Calculated properties

formula, symmetry, theory, result
V2Ir3Pt3, Pm, r2SCAN meta-GGA, mean Bader basin volume (V) 8.7 Å³; mean Bader basin volume (Ir) 15.9 Å³; mean Bader basin volume (Pt) 16.1 Å³
CoGa₂Y₈, C2/m, r2SCAN meta-GGA, largest spin moment within a sphere 1.48 μB
Ag₃Al₂Y, Cmmm, r2SCAN meta-GGA, bulk modulus 99 GPa
In₂MgZn, R3̄m, r2SCAN meta-GGA, interband ε2 (0.5 eV) 98; interband ε2 (0.75 eV) 69; interband ε2 (1 eV) 57; interband ε2 (1.25 eV) 42; interband ε2 (1.5 eV) 36; interband ε2 (2 eV) 28